GGA-PBE predicts that orthorhombic ordered Zn0.5Cd0.5CuF4 [Cccm, #66] (remark: doubtful) has a calculated bandgap of 1.0 eV.
GGA-PBEsol gives trigonal InScMn2O6 [P-3m1, #164] (under biaxial strain of -2.4% in the (0001) plane) a calculated bandgap of 0.0 eV.
HSE06@PBE gives monoclinic ordered Hg0.25Cd0.75S [Cm, #8] (in the HgZn3S4 lattice) a calculated bandgap of 1.7 eV.
HSE predicts that SnSiS4 [P3m1] has a calculated bandgap of 1.7 eV.
WC predicts that rhombohedral MnFeCo3Pt3 [R-3m, #166] (in the MnFeCo3Ni3 lattice) has a calculated bandgap of 0.0 eV.
GW (G₀W₀@PBE) predicts that tetragonal ordered Ba0.5Sr0.5HfO3 [P4/mmm, #123] (uniaxially strained by +2% along [010]) has a calculated bandgap of 5.0 eV.
PBEsol+D3 gives trigonal AuInAsCl [P3m1, #156] a calculated bandgap of 0.0 eV.
PBE+SOC gives cubic MnS [Fm-3m, #225] (remark: not the ground state) a calculated bandgap of 0.0 eV.
AM05 gives rhombohedral Pb2Pd3Ge [R-3m, #166] a calculated bandgap of 0.0 eV.
GGA-PBE predicts that hexagonal CO2 [P6_222, #180] (remark: doubtful) has a calculated bandgap of 6.1 eV.
r2SCAN+D3(BJ) predicts that trigonal ordered Sn0.25Ge0.25Si0.5O2 [P3, #143] (at 6 GPa) has a calculated bandgap of 3.7 eV.
Measurements on CdTe (F-43m) find a band gap of 1.5 eV (bulk). GW (G₀W₀@LDA) gives zinc-blende CdTe [F-43m] a calculated bandgap of 1.4 eV.